DFT results

## magnesium sulfide/In$_{x}$Ga$_{1-x}$As (x = 0.125) heterojunction, (110) orientation, at the in-plane lattice constant of Ge
HSE06 with spin–orbit coupling results
remark: this method failed a lab check: barrier for electrons
conduction band discontinuity ΔE$_{c}$ (positive if higher in the second layer): -0.686 eV

## Cd$_{0.75}$Mg$_{0.25}$S$_{0.1875}$Te$_{0.8125}$/magnesium telluride heterojunction, (001) orientation, at the in-plane lattice constant of CdTe
HSE06 with spin–orbit coupling results
conduction band discontinuity ΔE$_{c}$ (positive if higher in the second layer): 1.01 eV
valence band discontinuity ΔE$_{v}$ (positive if higher in the first layer): 0.459 eV
calculated E$_{g}$(first layer): 1.47 eV
calculated E$_{g}$(second layer): 2.93 eV

## Al$_{x}$Ga$_{1-x}$N (x = 0.75)/Al$_{x}$Ga$_{1-x}$N (x = 0.375) heterojunction, (0001) orientation, at the in-plane lattice constant of AlN
HSE06 with spin–orbit coupling results
conduction band discontinuity ΔE$_{c}$ (positive if higher in the second layer): -0.513 eV
calculated E$_{g}$(first layer): 5.04 eV
calculated E$_{g}$(second layer): 4.13 eV

## Al$_{0.375}$Ga$_{0.625}$As$_{0.0625}$Sb$_{0.9375}$/InAs$_{1-x}$Sb$_{x}$ (x = 0.3125) heterojunction, (001) orientation, at the in-plane lattice constant of InAs$_{0.6875}$Sb$_{0.3125}$
HSE06 with spin–orbit coupling results
remark: a layer has next to no gap
conduction band discontinuity ΔE$_{c}$ (positive if higher in the second layer): -0.953 eV
valence band discontinuity ΔE$_{v}$ (positive if higher in the first layer): 0.190 eV
calculated E$_{g}$(first layer): 0.767 eV